DFT results

Calculations on KLuO2 [R3m] with PET-OMat-S (machine-learned potential) (remark: without LO-TO splitting) yield a highest Γ-point phonon frequency of 485 cm⁻¹.
With r2SCAN+rVV10, we obtain for Ge2Bi2O5 [P-3m1] a lowest optical phonon frequency at Γ (imaginary shown as negative) of -267.3 cm⁻¹.
With DFT-HSE06, we obtain for SrMg2N2 [P-3m1] ([1-100] axis strained uniaxially by -1.5%) a theoretical energy gap of 2.9 eV.
With DFT-HSE06, we obtain for VMoP2 [Pmm2] (1 + 1 superlattice) (remark: doubtful: it includes the strain energy of another functional's geometry) an enthalpy of formation of -0.8 eV/atom.
Calculations on Mn2RhB2 [Cmmm] ([010], [001] shear strain component = +4.5%) with DFT-PBEsol yield a D(E) averaged from about 0.2 eV below to about 0.2 eV above EF of 0.774 states/eV per atom, a spin polarization around the Fermi energy of 22.14 %, a maximum site-projected spin moment of 1.705 μB, a strain energy of 9.362 meV atom⁻¹ and a shear stress component of 7.171 GPa.
Calculations on CaMgTl2Br5Cl [P1] with DFT-PBEsol yield a V/N of 30 A^3/atom.
With DFT-r2SCAN, we obtain for alpha-SrSiO3 [C2/c] ((001) in-plane biaxial strain of +3.6%, no out-of-plane cell relaxation) (remark: doubtful: two programs disagree under PBEsol) a strain energy of 17.75 meV atom⁻¹.
With EAM (force field), we obtain for Zr3Co [Cmcm] (remark: doubtful: it relaxed to a cell whose proportions differ from the given one's by over 8%; without LO-TO splitting) a highest Γ-point phonon frequency of 237 cm⁻¹.
Calculations on MgWN2 [P6_3mc] with r2SCAN+SOC yield a directionally averaged hole effective mass (harmonic mean) of 0.603 m₀.
With DFT-PBEsol, we obtain for TiMo2Ru [Immm] a lowest optical phonon frequency at Γ (imaginary shown as negative) of 164.7 cm⁻¹, a λe-ph of 0.434 and an electron mean free path at 300 K of 8.529 nm.
With DFT-PBEsol, we obtain for TiAuIn [F-43m] (remark: without LO-TO splitting) a highest Γ-point phonon frequency of 201 cm⁻¹.
With DFT-HSE06, we obtain for BeMgCd2Te4 [P-42m] a theoretical energy gap of 2.3 eV.
With DFT-r2SCAN, we obtain for ZrPd2O6 [P-31m] (-0.5% uniaxial strain along [1-100]) a unit cell dimension a of 5.075 angstrom, a unit-cell parameter c of 4.543 angstrom, a calculated density of 6.538 g/cm^3, a mean nearest-neighbour (NN) spacing of 2.001 angstrom, a shortest Pd–X distance (X in the first shell) of 1.987 angstrom and a longest Pd–X distance (X = first-shell neighbor) of 1.988 angstrom.
With DFT-r2SCAN, we obtain for ordered Pb2Si0.5Ge2.5 [Cm] an average distance from the Pb site to its 4 nearest neighbors of 2.811 angstrom.
Calculations on Nb2Mo3N5 [P-6m2] with PET-MAD-S 1.6 (machine-learned potential) yield a lowest optical phonon frequency at Γ (imaginary shown as negative) of 78.69 cm⁻¹.
Calculations on Rb2MnCl5Br [I4mm] with PBEsol+U yield a maximum site-projected spin moment of 3.442 μB.